{"compound": "Be1 Ru1 Ti2", "space_group": "#123", "method": "WC", "remark": "doubtful: it includes the strain energy of another functional's geometry", "mixing enthalpy with respect to Pm-3m BeTi and Pm-3m RuTi [meV/atom]": 47.17}